We ran MS-PBEl on AuLaO in P4/nmm (remark: doubtful) and found that its mean electron effective mass is 0.24 m_e.
We ran HSE06 on AlInAuCuTe4 in I-4 and found that its mean electron effective mass is 0.09 m_e.
We ran r2SCAN on Al4GaSb5 in I-4m2 and found that its mean electron effective mass is 0.17 m_e.
We ran r2SCAN on Sn2GeCl8 in P21/c (remark: doubtful) and found that its mean electron effective mass is 2.32 m_e.